Calculated properties

With r2SCAN meta-GGA, we obtain for CrCoRuSi (F-43m) an average Bader volume of Cr of 9.2 Å³, an average Bader volume of Co of 11.1 Å³, an average Bader volume of Ru of 16.1 Å³ and an average Bader volume of Si of 11.4 Å³.
With r2SCAN meta-GGA, we obtain for Eu2W3O12 (C2/c) a 46 component of the elastic stiffness tensor in Voigt notation of 3.3 GPa.
With r2SCAN+rVV10, we obtain for CsNaZnS2 (C2/c, no. 15) a slope of E_g versus pressure of 122 meV/GPa, a calculated bandgap volume deformation potential α_V of -4.10 eV, a calculated slope of the minimum direct gap vs. ln(V/V_0) of -4.10 eV and a modulus of hydrostatic compression of 33.5 GPa.
Calculations on Ag2ZnSn (P4/mmm, no. 123) with r2SCAN meta-GGA yield a per-atom electron population of the occupied Ag(4d) states of 9.8, an occupied Ag 4d band centre relative to E_F of -5.26 eV, a per-atom electron population of the occupied Zn(3d) states of 10, an occupied Zn 3d band centre relative to E_F of -7.86 eV, a per-atom electron population of the occupied Sn(5s) states of 1.7 and an occupied Sn 5s band centre relative to E_F of -7.46 eV.
Calculations on NaLiY2Te4 (P2/m, no. 10) with r2SCAN+rVV10 yield a volume of 29.8 Å³/atom.
Calculations on Hf2InN (R-3m, no. 166) with r2SCAN meta-GGA yield a spectral reflectance R(λ) at 450 nm of 52 %, a spectral reflectance R(λ) at 550 nm of 56 %, a spectral reflectance R(λ) at 633 nm of 56 % and a spectral reflectance R(λ) at 650 nm of 56 %.
Calculations on C6H18Cl2MnN18O4 (P3, no. 143) with r2SCAN+rVV10 yield an opposite-spin valence band edge below the VBM of 1.28 eV and an opposite-spin conduction band edge above the CBM of 0.40 eV.
Calculations on Mg2NiIn2 (I4_1/amd, no. 141) with r2SCAN meta-GGA yield a V_zz at the Mg nucleus of 1.03 ×10²¹ V/m², an EFG asymmetry parameter η at the Mg site of 0.89, a Mg quadrupolar coupling constant C_Q (absolute value) of 4.97 MHz, a highest NQR transition frequency for Mg of 1.34 MHz, a V_zz at the Ni nucleus of 1.19 ×10²¹ V/m² and an EFG asymmetry parameter η at the Ni site of 0.00.